crystal, symmetry, functional, "sizes of spin moments (with spin-orbit coupling, V) [μB]", net spin moment (with spin-orbit coupling) [μB per formula unit]
PbSnVCl6, "P-31c, trigonal", r2SCAN+U+rVV10, 2.50, 3.00